First-principles data

MACE-MPA-0 (machine-learned potential) run on La3Ni2Si3(001) slab (space group Cmcm), 7.6 Å slab finished: surface energy σ = 1.1 J/m2
PBEsol run on Ni2ZnAl2 (space group P4/mbm) finished: B0 = 144 GPa
PBEsol run on AlB3N4 (space group P-43m), neutral point defect V(N), 64 atoms per supercell, pure elements as reference finished: E_form = 4.7 eV
r2SCAN run on Ca2SnO4 (space group Pbam), point defect As(Sn), site fraction 1/4 finished: cell parameter a = 5.744 Å, cell length b = 9.638 Å, c = 3.258 Å, avg. dopant–NN distance (6 neighbors) = 2.041 Å, relative change in mean atomic volume = -1.060 %
PBEsol run on Au2In (space group Cmc21) finished: B0 = 105 GPa
optB88-vdW run on HfZr4Se7Te3 (space group P3m1) finished: DOS within ~0.4 eV of EF = 0.234 states/eV per atom
r2SCAN run on AlB4N5 (space group I-4) finished: cell parameter a = 5.945 Å, c = 3.793 Å
PBEsol run on AgCuAu2Sn2 (space group C2/m), point defect Pd(Ag), site fraction 1/6 finished: substitution energy = -0.7 eV
MS0 run on HfTa3Si2 (space group Fmm2), neutral point defect Hf(Ta) (next to 4 Hf, 4 Si and 7 Ta), 36 atoms per supercell, pure elements as reference (remark: doubtful: it includes the strain energy of another functional's geometry) finished: E_form = -0.4 eV
r2SCAN run on Ni2In-type MnCoGe, point defect Fe(Mn), doped with 25% iron finished: cell parameter a = 4.074 Å, c = 5.223 Å, avg. dopant–NN distance (14 neighbors) = 2.656 Å, relative change in mean atomic volume = -1.547 %
r2SCAN run on TlCdSbCl6(11-20) slab (space group P312), 13.7 Å slab finished: surface energy σ = 0.1 J/m2
SCAN+rVV10 run on Pb2HgS3(100) slab (space group C2/m), 18.0 Å slab (remark: doubtful: it includes the strain energy of another functional's geometry) finished: surface energy σ = 0.5 J/m2